Computed values

Within GFN1-xTB (tight binding), TiRu7 (Fmm2) is found to have a lowest optical phonon frequency at Γ (imaginary shown as negative) of 79.78 1/cm.